[r2SCAN] substitutional W on the Cu sublattice at the Σ5 (310)/[001] STGB in θ-CuAl2, on an Cu site in the boundary plane, one solute per 0.91 nm² (remark: not checked against measurements): segregation energy from a substitutional site in bulk CuAl2 (negative if bound) = -0.11 eV